DFT results

AlSnTe3 [P-31m], +1% biaxial strain in the (0001) plane; r2SCAN+rVV10 (remark: without LO-TO splitting); ω<sub>max</sub>(Γ): 270 cm^-1
CsNaAg2Te2 [P-3m1]; GGA-PBEsol; elastic tensor component C<sub>13</sub>: 18.72 GPa; elastic tensor component C<sub>33</sub>: 26.07 GPa; elastic tensor component C<sub>44</sub>: 13.49 GPa; Hill-averaged Poisson ratio: 0.280; longitudinal sound velocity v<sub>l</sub> (polycrystalline): 2.895 km s⁻¹; aggregate shear-wave velocity V<sub>S</sub>: 1.602 km s⁻¹